DFT results

Calculations on the etch step (*O)2Si(CH3)2 + HF(g) + NH3(g) → (*O)2SiF(CH3) + CH4(g) + NH3(g) (HF replacing CH3, with NH3 as the proton's relay) on non-crystalline SiO2 carrying 4.1 Si-CH3 moieties per nm² (at the Si that starts bonded to O at 1.64, O at 1.65, C at 1.84 and C at 1.85 Å, whose 1.84 Å bond breaks, 1.45 nm² cell) with HSE06-D3(BJ)//r²SCAN+rVV10 with a ωB97M-V cluster correction (remark: not checked against measurements; a better way to the gas may need less; may include the release of crowding strain; one patch of a glass that a learned potential made; one site of one small amorphous model) yield a desorption energy of both gaseous products of 0.42 eV. With HSE06-D3(BJ)//r²SCAN+rVV10, we obtain for the etch step *Hf + *NH2 + HCl(g) + H2O(g) → *Hf-Cl + H2O(g) + NH3(g) (HCl turning NH2 into NH3, with H2O as the proton's relay) on aminated monoclinic-phase HfO2(001) whose surface holds 3.8 bridging NH2 and 3.8 bridging OH per nm² (1.06 nm² cell) (remark: not checked against measurements; a better way to the gas may need less; the surface is metastable, as it has a lower form) a desorption energy of both gaseous products of 1.55 eV.